{"compound": "dissociation of adsorbed SiI₃ into SiI₂* and I* on Si-terminated t-MoSi₂(112) (tetragonal)", "method": "optB88-vdW//rev-vdW-DF2", "remark": "not checked against measurements; a pose with a barely broken bond is lower", "ΔEr (each adsorbed species calculated separately) [eV]": -0.41}
{"compound": "hydroxylated m-ZrO₂(1̄11), bridging OH coverage 4.5 nm⁻²", "system": "reaction BuPO3H2* → BuPO3H2 at a full inhibitor layer of butylphosphonic acid (bound by BuPO3H2 + OH* → PC4H10O3* + H2O; 4.5 per nm²), A = 1.33 nm² per cell", "method": "rev-vdW-DF2//r²SCAN+rVV10", "remark": "r2SCAN+rVV10 missed its lab check on layers' densities and losses", "overall reaction energy to the desorbed, non-interacting products [eV]": 1.94}
{"compound": "Cu2O(100) with 5.6 bridging OH per nm² (a model of copper's native oxide)", "system": "reaction O-H* + butanal → O-(butanal·H)*, 1.43 nm² cell", "method": "HSE06-D3(BJ)//r²SCAN+rVV10", "remark": "not checked against measurements", "energy of the adsorbed products relative to the separated reactants, with surface annealing [eV]": -1.07}
{"compound": "amorphous Ta₂O₅ surface bearing 4.7 OH groups per nm²", "system": "reaction [C4H9O3P]H* + Hf(NMe2)4 → [C4H9O3P]Hf(NMe2)3* + HNMe2 (Hf(NMe2)4 = tetrakis(dimethylamido)hafnium) at a full inhibitor layer of butylphosphonic acid (bound by BuPO3H2 + OH* → PC4H10O3* + H2O; 4.7 per nm²), A = 1.27 nm² per cell", "method": "rev-vdW-DF2//r²SCAN+rVV10", "remark": "not checked against measurements; one patch of a glass that a learned potential made; the separated products may be too high; the slab has a lower form", "ΔE_rxn (separated reactants → separated products) [eV]": 0.30}
{"compound": "W (110), bare", "system": "reaction WCl5 → WCl4* + Cl*, A = 1.13 nm² per cell", "method": "RPBE//r²SCAN+rVV10", "remark": "not checked against measurements", "reaction energy with the products still adsorbed, referenced to the separated reactants [eV]": -3.58}
{"compound": "splitting of molecularly adsorbed P2 into 2 P adatoms on the Si-terminated IrSi(011) facet (axes ordered b < a < c)", "method": "rev-vdW-DF2", "remark": "not checked against measurements", "ΔEr (each adsorbed species calculated separately) [eV]": 0.57}
{"compound": "the reaction MoOCl4* + H* → MoOCl3* + HCl* on Mo/N-terminated β-Mo2N(001)", "method": "RPBE//rev-vdW-DF2", "remark": "this method puts whole depositions too far uphill", "ΔEr (each adsorbed species calculated separately) [eV]": 1.03}
{"compound": "bond scission of adsorbed NH₂ that gives NH* and H* on ruthenium (101̄1)", "method": "rev-vdW-DF2", "remark": "not checked against measurements", "ΔEr (each adsorbed species calculated separately) [eV]": -0.64}